Calculated properties

1. K2PdBr4 (P4/mmm, #123), +3% [001] uniaxial strain, lateral dimensions fixed: r2SCAN meta-GGA electron effective mass 0.82 mₑ
2. AgNCO (R3m, #160): TASK electron effective mass 0.68 mₑ
3. zinc-blende BeS (F-43m, #216), pressure: 6 GPa: r2SCAN+D3(BJ) electron effective mass 0.35 mₑ
4. MgCN2 (R-3m, #166), +2.4% (0001) biaxial strain: GLLB-SC electron effective mass 1.11 mₑ
5. CaC2 (I4/mmm, #139): DFT (PBE) electron effective mass 0.46 mₑ
6. ZnO (F-43m, #216), +2% (001) biaxial strain, out-of-plane dimension fixed: DFT (PBEsol) electron effective mass 0.11 mₑ [lab value: unstrained ZnO (P63mc): electron mass 0.26 m_e (average over directions if wurtzite)]
7. YAlN2 (P3m1, #156), -1.5% (0001) biaxial strain: r2SCAN meta-GGA electron effective mass 0.26 mₑ
8. zinc-blende ZnS (F-43m), at 1.5 GPa: PW91 electron effective mass 0.18 mₑ [lab value: ZnS (zincblende, F-43m) at ambient pressure: electron mass 0.3 m_e (298 K)]